clean m-HfO2(-111), surface Hf atom (bonded to 6 O, and to F of the adsorbate; 1.2 Å below the adsorbate-free surface's top heavy atom) beside intact adsorbed SF6, coverage 0.76 per nm²
functional: PBEsol ΔSCF on r2SCAN+rVV10 geometries
remark: its lab check passed, but had no case like this; less sure for a transition metal in a compound
core-level Hf 4f7/2 binding-energy shift (relative to the substrate's own line): 0.28 eV